Within PBEsol, ordered ZnGe0.5Si0.5N2 [Pc] (under biaxial strain of +2.25% in the (001) plane) (remark: doubtful) is found to have a ΔE vs. the undeformed cell of 12.70 meV atom⁻¹.
Within PET-OMAD-S+D3(BJ) (machine-learned potential), SbSeI [Pnma] ([100] axis strained uniaxially by +0.5%) is found to have a ΔE vs. the undeformed cell of 0.080 meV atom⁻¹ and an applied uniaxial stress (σ > 0 for tension) of 0.180 GPa.
WC-type CrC [P-6m2] (under biaxial strain of -1% in the (0001) plane) was studied in MACE-MPA-0 (machine-learned potential), where its ΔE vs. the undeformed cell equals 3.319 meV atom⁻¹ and its mean in-plane stress σ_∥ (positive = tensile) equals -6.866 GPa.
Within PBE, PbSnSTe [R3m] (+2.4% biaxial strain in the (0001) plane, other dimensions held) is found to have a ΔE vs. the undeformed cell of 9.875 meV atom⁻¹ and a mean in-plane stress σ_∥ (positive = tensile) of 2.055 GPa.
ordered Sn0.25Ge0.25Si0.5O2 [P3] (under biaxial strain of +2.4% in the (0001) plane) was studied in rigid-ion Morse (force field), where its ΔE vs. the undeformed cell equals 7.749 meV atom⁻¹ and its mean in-plane stress σ_∥ (positive = tensile) equals 2.521 GPa.
Ti3Ta3Ru4Cu2 [P-3m1] (+2.4% biaxial strain in the (0001) plane, other dimensions held) was studied in PET-OMAD-S (machine-learned potential), where its ΔE vs. the undeformed cell equals 22.69 meV atom⁻¹ and its mean in-plane stress σ_∥ (positive = tensile) equals 9.767 GPa.
Mo2SSeTe2 [P3m1] (-2% biaxial strain in the (0001) plane) was studied in LDA, where its ΔE vs. the undeformed cell equals 11.91 meV atom⁻¹ and its mean in-plane stress σ_∥ (positive = tensile) equals -4.678 GPa.
Within PET-OMAD-S (machine-learned potential), ordered InSb0.25P0.75 [P-43m] (under biaxial strain of +4.5% in the (001) plane) is found to have a ΔE vs. the undeformed cell of 22.72 meV atom⁻¹ and a mean in-plane stress σ_∥ (positive = tensile) of 2.802 GPa.
CoZnAsBr [R3m] (+2.4% biaxial strain in the (0001) plane) was studied in PET-MAD-S 1.6 (machine-learned potential), where its ΔE vs. the undeformed cell equals 6.230 meV atom⁻¹ and its mean in-plane stress σ_∥ (positive = tensile) equals 1.970 GPa.
ordered In0.25Ga0.75Se [P3m1] (+2% biaxial strain in (0001), no Poisson relaxation) was studied in PBE+D3(BJ), where its ΔE vs. the undeformed cell equals 6.304 meV atom⁻¹ and its mean in-plane stress σ_∥ (positive = tensile) equals 1.978 GPa.
Within PET-OMAD-S (machine-learned potential), Al6P5N [P31m] (+2.4% biaxial strain in (0001), no Poisson relaxation) is found to have a ΔE vs. the undeformed cell of 14.47 meV atom⁻¹ and a mean in-plane stress σ_∥ (positive = tensile) of 5.038 GPa.
AlB3Sb4 [P-43m] ([001]–[110] shear strain: +4.5%) was studied in LDA (remark: doubtful: it includes the strain energy of another functional's geometry), where its ΔE vs. the undeformed cell equals 8.173 meV atom⁻¹.
Within PW91, AlBNP [P3m1] (under biaxial strain of +2% in the (0001) plane) is found to have a ΔE vs. the undeformed cell of 11.49 meV atom⁻¹ and a mean in-plane stress σ_∥ (positive = tensile) of 7.780 GPa.
MnFePtCo5 [Pmmm] ([001] axis strained uniaxially by -2.4%) was studied in SevenNet-0 (machine-learned potential), where its ΔE vs. the undeformed cell equals 3.386 meV atom⁻¹ and its applied uniaxial stress (σ > 0 for tension) equals -3.961 GPa.
Within MEAM (force field), CoCu [C2/m] ([100] axis strained uniaxially by -1.6%) is found to have a ΔE vs. the undeformed cell of 1.884 meV atom⁻¹ and an applied uniaxial stress (σ > 0 for tension) of -3.248 GPa.
ordered ZnS0.2Se0.6Te0.2 [Imm2] (under biaxial strain of +0.8% in the (001) plane) was studied in PET-OMAD-S (machine-learned potential), where its ΔE vs. the undeformed cell equals 0.676 meV atom⁻¹ and its mean in-plane stress σ_∥ (positive = tensile) equals 0.586 GPa.
SiGe2N4 [I-42d] (under biaxial strain of -0.5% in the (001) plane) was studied in PET-OMat-S (machine-learned potential), where its ΔE vs. the undeformed cell equals 0.506 meV atom⁻¹ and its mean in-plane stress σ_∥ (positive = tensile) equals -1.509 GPa.
ordered Ge0.5Si0.5O2 [P2_1/c] (uniaxial strain ∥ [001]: +2%, transverse dimensions constant) was studied in rigid-ion Morse (force field), where its ΔE vs. the undeformed cell equals 4.978 meV atom⁻¹ and its applied uniaxial stress (σ > 0 for tension) equals 8.781 GPa.
Within PBE+D3(BJ), ordered In0.5Ga0.5S0.75Se0.25 [P3m1] (under biaxial strain of +1.5% in the (0001) plane) is found to have a ΔE vs. the undeformed cell of 3.173 meV atom⁻¹ and a mean in-plane stress σ_∥ (positive = tensile) of 1.435 GPa.
Within SevenNet-l3i5+D3(BJ) (machine-learned potential), ScIn2AlO6 [R3] ([1-100] axis strained uniaxially by +2%) is found to have a ΔE vs. the undeformed cell of 3.006 meV atom⁻¹ and an applied uniaxial stress (σ > 0 for tension) of 4.235 GPa.
Cd3Zn3S5Se [Cm] (under biaxial strain of +1% in the (001) plane) was studied in Stillinger-Weber (force field), where its ΔE vs. the undeformed cell equals 1.895 meV atom⁻¹ and its mean in-plane stress σ_∥ (positive = tensile) equals 1.335 GPa.
Zr2N [P4_2/mnm] ([001] axis strained uniaxially by +2.4%) was studied in PET-OMAD-S (machine-learned potential), where its ΔE vs. the undeformed cell equals 7.542 meV atom⁻¹ and its applied uniaxial stress (σ > 0 for tension) equals 6.163 GPa.
ZrOS [P2_13] (under biaxial strain of +1.5% in the (001) plane) was studied in PET-OMAD-S (machine-learned potential), where its ΔE vs. the undeformed cell equals 4.276 meV atom⁻¹ and its mean in-plane stress σ_∥ (positive = tensile) equals 3.012 GPa.
Within PET-MAD-S 1.6 (machine-learned potential), ordered Mg0.5Zn0.5O [Pmc2_1] ([100] axis strained uniaxially by +1%) is found to have a ΔE vs. the undeformed cell of 0.453 meV atom⁻¹ and an applied uniaxial stress (σ > 0 for tension) of 1.228 GPa.